Computed values

The (11-20) surface of RuCo2Ni2Al5 (Cm) (6.1 Å film) was studied in HISS, where its calculated band gap equals 0.00 eV.
Within r2SCAN+rVV10, Bi3O6Sc (P21/c, monoclinic) is found to have a calculated band gap of 2.67 eV.
A (001)-oriented film of CoCr2Te4 (about 12 Å thick (on the ordered crystal's own axes)) was studied in r2SCAN, where its calculated band gap equals 0.00 eV.
Within HSE06, the (100) surface of Hf5N4 (I4/m) (10.6 Å film) is found to have a calculated band gap of 0.00 eV.
IrPdSi2 (Pmc21, orthorhombic) was studied in r2SCAN+SOC, where its calculated band gap equals 0.00 eV.
Within HSE06, a (100)-oriented film of FePt8 (about 8 Å thick ({110} on the underlying cubic axes), with Ag for the outermost Pt) is found to have a calculated band gap of 0.00 eV.
The (11-20) surface of BaCa2Zn2Ga2 (R-3m) (6.8 Å film) was studied in HSE06, where its calculated band gap equals 0.00 eV.
rubidium hexaiodostannate (Rb2SnI6) (P21/c, monoclinic) was studied in rSCAN, where its calculated band gap equals 0.93 eV.